| crystal | space group | system | method | heat of formation [eV per atom] |
|---|---|---|---|---|
| monoclinic CaReSiO5 | #15 | - | r2SCAN | -2.59 |
| monoclinic Ca3SnO5 | #14 | NSP calculation | r2SCAN | -2.77 |
| monoclinic Cr2IrSe5 | #13 | - | r2SCAN+rVV10 | -0.58 |
| tetragonal MnPo | #129 | - | r2SCAN | -0.39 |